First-principles data

Within r2SCAN, Zr incorporated on the Y sublattice (ZrY) in C-type yttrium(III) oxide (Y site, CN = 6 (O), d$_{avg}$ = 2.28 Å, M = 0 μB (q = +1), 1 μB (q = 0), metastable at q = +1) (remark: the host also self-traps holes; such energies were too low in their lab check) is found to have a vertical luminescence energy for valence-band hole capture, initial defect charge 0 of 3.06 eV. A vacancy of Ge next to a vacancy of Ge in zinc-blende SiGe (F-43m) (an ordered alloy, net spin 0 μB at charge 0 and 1 μB at charge -1) was studied in HSE06 (remark: the same atoms are lower as another defect; the spin is unsure; may be a broken-symmetry spin state; such energies were too low in their lab check), where its vertical emission energy for recombination of a conduction band electron with the defect in charge state 0 equals 0.51 eV, its optical ionization energy (vertical) for electron detrapping from charge -1 equals 0.86 eV, its vertical luminescence energy for valence-band hole capture, initial defect charge -1 equals 0.23 eV and its vertical photoionisation energy for hole release from charge state 0 equals 0.58 eV.